Calculated properties

Within hybrid DFT (HSE06), a Ga vacancy near the interface of pseudomorphic Al0.25Ga0.75N on GaN(0001) (1.0 Å into the Al0.25Ga0.75N from interface 2, the N face, (000-1), of GaN against Al0.25Ga0.75N, at a site bonded to 4 N) (remark: one site in one model; this method missed its lab check) is found to have a -1/-2 CTL relative to the Al0.25Ga0.75N VBM of 1.97 eV, a (-1/-2) charge transition level below the CBM of Al0.25Ga0.75N of 1.74 eV, a -2/-3 CTL relative to the GaN VBM of 2.14 eV, a (-2/-3) charge transition level below the CBM of GaN of 1.07 eV, a -2/-3 CTL relative to the Al0.25Ga0.75N VBM of 2.36 eV and a (-2/-3) charge transition level below the CBM of Al0.25Ga0.75N of 1.36 eV.
a near-interface Ga vacancy, Si3N4 on the polar faces of Al0.25Ga0.75N (Al0.25Ga0.75N side of interface 1 (metal face (0001), against Si3N4), 5.8 Å deep, coordinated by 4 N) was studied in hybrid DFT (HSE06) (remark: one site in one model; a metastable level; a broken-symmetry spin state; this method missed its lab check), where its +1/0 CTL relative to the Al0.25Ga0.75N VBM equals 0.97 eV, its (+1/0) charge transition level below the CBM of Al0.25Ga0.75N equals 2.75 eV, its +1/0 CTL referenced to the VBM of amorphous Si3N4 equals 0.14 eV and its thermodynamic transition level (+1/0), energy below the conduction band minimum of amorphous Si3N4 equals 4.30 eV.
Within TASK, an O vacancy near the interface of Al2O3 on Al0.25Ga0.75N(0001) (3.1 Å into the amorphous Al2O3 from interface 1, the Ga face, (0001), of Al0.25Ga0.75N against Al2O3, at a site bonded to 3 Al) (remark: one site in one model; a metastable level in HSE06; the same calculation in HSE06 missed its lab check) is found to have a +1/0 CTL relative to the Al0.25Ga0.75N VBM of 2.38 eV.